Computed values

r2SCAN meta-GGA predicts that MgPt2Zn6 (space group C2/m) has a principal EFG component V_zz at the Pt site of -8.81 ×10²¹ V/m² and an EFG asymmetry parameter η at the Pt site of 0.27. r2SCAN meta-GGA gives La2HgC2 (space group C2/c, no. 15) a principal EFG component V_zz at the Hg site of 14.6 ×10²¹ V/m² and an EFG asymmetry parameter η at the Hg site of 0.02.